Simulation summary

Calculations on a lanthanum-for-yttrium substitution in tetragonal Y₂PtCu₄Ga₃ (P4̄m2, No. 115) (site fraction 1/8) with r²SCAN+SOC (remark: doubtful: it includes the strain energy of another functional's geometry) yield a substitution energy E_sub of 0.1 eV.